AlN, defect pair of N-site C and Al-site Si, charge 0, Cs symmetry, atom: the defect's C, with 1 Si and 3 Al as neighbours | r²SCAN | highest single-atom vibrational wavenumber with all other atoms frozen: 855 cm-1 | single-atom vibrational frequency along the axis of intermediate stiffness with all other atoms frozen: 730 cm-1 | Einstein-oscillator wavenumber ν̃_E for one atom vibrating along its axis of smallest force constant in an otherwise rigid lattice: 704 cm-1
(001)-oriented polar orthorhombic HfO2 (space group Pca2_1) between short-circuited titanium-terminated TiN(111) electrodes, 8 cation planes thick, rock-salt TiN strained to fit the film, abrupt single-domain model, polarization counted from cubic fluorite, with 1/2 O added for each outermost cation at its top interface, at the top electrode | RPBE on r²SCAN+rVV10 geometries (remark: the same calculation in r2SCAN+rVV10 missed its lab check; includes any change in the interface's bonding) | change in electron Schottky barrier height on polarization reversal (P away from minus toward the electrode): 0.08 eV
m-HfO2, defect pair of Hf-site Sn and a native O interstitial, charge -1, spin 1/2, about C1 symmetry, nucleus: Hf with 8 O at 2.05 to 2.33 Å, 2.18 Å from the atom with the most spin | PBEsol on HSE06 geometries (remark: this charge is never the stable one; the isotropic part lacks core polarization) | isotropic component of the ¹⁷⁷Hf hyperfine tensor: -16.1 MHz | ¹⁷⁷Hf anisotropic hyperfine parameter b (A∥ = a + 2b): -0.51 MHz
interstitial O near the interface of amorphous Al2O3 on amorphous InGa3Zn2O8, 6.9 Å into the amorphous InGa3Zn2O8 from interface 2, bonded to 2 O at charge +2, bonded to 1 Ga + 2 In at charge -2 | TASK (remark: one site in one model; the same calculation in HSE06 missed its lab check) | effective correlation energy U_eff at charge state +1: 0.73 eV
ordered Ga0.75Al0.25P [P-43m, No. 215], Al-site Na, ordered alloy, under the most favorable growth conditions for the defect, Δμ_Na = -0.71 eV and Δμ_Al = -1.18 eV relative to the elemental phases | r²SCAN with HSE06 band edges + a polaron self-interaction correction (remark: not checked against measurements) | E_form at the VBM (q = -1): 3.93 eV
(101) surface of α-cristobalite SiO2 with 4.9 Q³ silanols per nm², reaction O-AlMeCl* + H → O-AlCl(CH2)* + H2 (hydrogen abstraction by a radical; following O-H* + AlMe2Cl → O-AlMeCl* + CH4; the grafted Al is bonded to one O and one OH of the surface), simulation box cross-sectional area: 1.63 nm2 | rev-vdW-DF2//r²SCAN+rVV10 (remark: not checked against measurements) | E_act (adsorbed reactants → TS): 0.10 eV | ΔE‡ relative to separated reactants: 0.04 eV | E(TS) − E(adsorbed products): 0.30 eV | overall barrier for reaction and desorption, taken as the largest uphill energy difference from any earlier to any later state: 0.10 eV
Si [Fd-3m], interstitial Zn at the perfect 60° dislocation, Burgers vector 1/2⟨110⟩, line along ⟨110⟩, glide plane (111), core structure: glide set, with a 5/7 ring and its core atoms paired along the line, one defect per 15.4 Å of line | r²SCAN (remark: this method missed its lab check) | binding energy to the dislocation (positive = attractive) at a Fermi level 0.21 eV above the VBM: 1.31 eV | binding energy to the dislocation (positive = attractive) at a Fermi level 0.34 eV above the VBM: 1.44 eV
AlH3(N(CH3)3) adsorbed on Al-terminated γ-TiAl(110) precovered with 17.5 Al per nm², slab area 1.37 × 10⁻¹⁴ cm² per cell | r²SCAN+rVV10//rev-vdW-DF2 (remark: the same calculation in rev-vdW-DF2 missed its lab check on clean surfaces; the slab's lower magnetic state isn't used) | energy of adsorption (negative = exothermic): -1.57 eV | change in adsorption energy relative to the clean surface (positive = weaker binding): 0.59 eV
surface step CH3OH* + Cl* → CH3O* + HCl* on an Mo(110) slab carrying 8.9 preadsorbed Cl atoms per nm², slab area 1.12 × 10⁻¹⁴ cm² per cell | r²SCAN+rVV10//rev-vdW-DF2 (remark: not checked against measurements; the layer rearranges into a higher form than its reference, and a lower one may exist) | surface reaction energy ΔE, each adsorbate in its own cell: -0.13 eV
amorphous InGaZnO_x (In/Ga/Zn molar ratio 2/1/1), H atom (neighbours Zn at 1.70 Å (which has 3 O), In at 1.85 Å (4 O), In at 2.26 Å (4 O); nearest O at 2.37 and 2.48 Å) at an O vacancy holding one H (charge -1; as H on metal; the missing O was bonded to 3 In and 1 Zn; nearest metals Zn at 1.7 Å, In at 1.9 Å, In at 2.0 Å, In at 2.4 Å and Ga at 3.7 Å) | HSE06 on r²SCAN geometries (remark: such values missed their lab check, which had only other elements; a learned potential made the glass; it may ionize in a larger cell; metals trap two of the electrons, and in HSE06 such forms are almost never as stable as charge +1) | nuclear quadrupole coupling constant C_Q of ²H: 0.062 MHz | ηQ: 0.33
InP, defect pair of P-site Se and an In vacancy, charge -2, atom: In with 3 P at 2.55 to 2.56 Å and 1 Se at 2.65 Å, 2.6 Å from the defect | HSE06 ΔSCF on r²SCAN geometries (remark: such values missed their lab check, which had only other elements; one k-point can split like atoms by about 0.3 eV) | In 3d core-level shift relative to the perfect crystal: -0.23 eV
Ir [Fm-3m], randomly placed Rh atoms on Ir sites, 25.0 per 100 lattice sites | GGA-PBEsol | typical nearest-neighbour Rh–Rh separation: 2.70 Å | typical interatomic distance from rhodium to the closest iridium atom: 2.69 Å | typical nearest-neighbour Ir–Ir separation: 2.69 Å
amorphous In-Zn oxide (In:Zn = 1:5), O atom (neighbours Zn at 1.89 Å (which has 4 O), Zn at 1.94 Å (4 O), Zn at 1.96 Å (3 O), Zn at 2.04 Å (5 O); 2.79 Å from the defect) at interstitial H (charge -1; as H on metal; nearest metals Zn at 1.7 Å, Zn at 1.7 Å, Zn at 2.9 Å, Zn at 3.1 Å and Zn at 3.2 Å) | HSE06 ΔSCF on r²SCAN geometries (remark: not checked against measurements; a learned potential made the glass; usually not the lowest form at this charge; without the cell's charged background, about 0.2 eV higher per unit of positive charge) | ΔBE(O 1s) relative to the O mean in the defect-free film: -0.31 eV
amorphous InGaZnO_x (In/Ga/Zn molar ratio 1/1/2), In atom (bonded to 6 O at 2.12 to 2.36 Å), pristine, quenched model 8 | HSE06 on r²SCAN geometries (remark: such values missed their lab check, which had only other elements; a learned potential made the glass; the sign means little, as η is near 1) | ¹¹⁵In quadrupole coupling C_Q (eQV_zz/h): -168 MHz
bixbyite In2O3(111) fluorinated to 3.4 bridge-bonded F atoms nm⁻², surface F atom (bonded to Si of the adsorbate; 0.3 Å above the adsorbate-free surface's top heavy atom) beside reacted SiMe3Cl (split into C3H9FSi (with F from the slab, with no bond to the surface) and Cl (on In)), θ = 0.56 nm⁻² | HSE06 ΔSCF on r²SCAN+rVV10 geometries (remark: its lab check passed, but had no case like this; other products may be lower) | EB(F 1s) (adsorbate-free surface E_vac = 0, calibrated to one experimental line): 692.05 eV
α-AlF3(11-20), ligand transfer F* + BCl3 → Cl* + BFCl2, which hands Cl to a top Al atom (originally bonded to 5 F), 1.39 nm² cell | r²SCAN+rVV10 (remark: this method missed its lab check on barriers; a lower path may exist) | E(TS) − E(adsorbed state): 0.32 eV | energy of the transition state relative to the isolated reactants: -0.98 eV | reverse reaction barrier with the products still adsorbed: 0.08 eV | effective barrier including desorption, defined as the largest rise from any state to a later state: 0.98 eV
an O vacancy with added F near the interface of HfO2 on Si(001), 2.7 Å into the amorphous HfO2 from interface 1, the upper (001) face of Si against HfO2 | HSE (remark: one site in one model; a nearby site is lower; a lower state of another sort isn't counted; not checked against measurements) | binding energy Eb referenced to an isolated F atom, positive for a bound state, with the defect charge unchanged at +1: 6.74 eV
(110) Pt2Si surface [I4/mmm, No. 139], slab thickness 16.7 Å, surface cell 1×1, ions relaxed, plane spacing d = 1.39 Å at the cut, as-cut terminations Pt and Si | r²SCAN | workfunction (on the side cut with Pt outermost): 5.36 eV | workfunction (on the side cut with Si outermost): 4.44 eV
amorphous Ga2O3, one Ar atom, at one cell's lowest site, centred 1.49 Å from the nearest atom of the undisturbed glass, closest contact Ar to O 2.67 Å | r²SCAN+rVV10 (remark: not checked against measurements; a learned potential made the glass; bonds of the glass change) | incorporation energy relative to the isolated gas species (negative if bound): 1.44 eV | zero-point energy (ZPE) contribution to the energy of solution: 0.03 eV
interstitial O near the interface of amorphous HfO2 on amorphous In3GaZn2O8, 4.3 Å into the amorphous In3GaZn2O8 from interface 2, bonded to 1 In + 2 O at charge +2, bonded to 3 In + 1 Zn at charge -2 | HSE (remark: one site in one model; a metastable level; not converged with the cell's size; its depth differs with its charge; this method missed its lab check) | E(+2/+1) − EV, with EV of amorphous In3GaZn2O8: 1.10 eV | separation between the amorphous In3GaZn2O8 conduction-band edge and the +2/+1 trap level, EC − Et: 1.16 eV | E(+2/+1) − EV, with EV of amorphous HfO2: 1.24 eV | separation between the amorphous HfO2 conduction-band edge and the +2/+1 trap level, EC − Et: 4.32 eV
amorphous In-Ga oxide (In:Ga = 1:5), Ga atom (bonded to 4 O; to 5 O without the defect; 2.04 Å from the defect) at an O vacancy (charge +2; the missing O was bonded to 3 Ga; nearest metals Ga at 2.0 Å, Ga at 2.0 Å, Ga at 2.3 Å, Ga at 2.8 Å and Ga at 3.0 Å) | r²SCAN (remark: not checked against measurements; a learned potential made the glass; without the cell's charged background, about 0.2 eV higher per unit of positive charge; with the core hole its sign may differ) | Ga 1s XPS binding energy shift (initial-state approximation) referenced to the mean of all Ga sites in the defect-free film: 0.44 eV | initial-state gallium 1s core-electron binding energy minus that of the same atom without the defect: 0.94 eV
Si vacancy with added 3 H near the interface of pseudomorphic Si0.75Ge0.25 on Si(001), Si side of interface 1, d = 3.4 Å | r²SCAN (remark: one site in one model; not checked against measurements) | total binding energy with respect to 3 isolated H atoms (positive = stable), with the charge state held at +1: 9.11 eV | total binding energy with respect to 3 isolated H atoms (positive = stable), with the charge state held at -1: 8.98 eV | binding energy relative to 3 free H atoms (positive if bound), Fermi level at mid-gap of Si0.75Ge0.25: 9.17 eV | energy released on binding 3 free H atoms, EF = E_CBM of Si0.75Ge0.25: 8.81 eV
amorphous InGaZnO_x (In/Ga/Zn molar ratio 1/3/6), Zn atom (with a share of the trapped electrons; neighbours O at 1.99, 2.05 and 2.05 Å; nearest metal Zn at 2.51 Å; 4.37 Å from the defect) at interstitial H (charge -1; as a hydroxyl; nearest metals Zn at 2.5 Å, Ga at 2.5 Å, Zn at 2.5 Å, Ga at 2.7 Å and Zn at 3.0 Å) | LAK on r²SCAN geometries (remark: such values missed their lab check; a learned potential made the glass; metals trap two of the electrons, and in HSE06 such forms are almost never as stable as charge +1; includes a lasting rearrangement of the glass) | ⁶⁷Zn quadrupole coupling C_Q (eQV_zz/h): 7.3 MHz | ηQ: 0.60
fluorinated monoclinic ZrO2(-111) surface at a F coverage of 18.0 nm⁻², reaction Zr(NMe2)* + 3 F* → Zr vacancy + ZrF3(NMe2)(g) at a top Zr atom (originally bonded to 6 F; already out on the surface, 6.4 Å from its lattice site), reconstructed surface, 1.33 nm² cell | rev-vdW-DF2//r²SCAN+rVV10 (remark: not checked against measurements; includes a rearrangement of the surface; the surface has many rebuilt forms, and lower ones may exist; the surface is metastable, as it has a lower form) | E_des of the etch product: 2.27 eV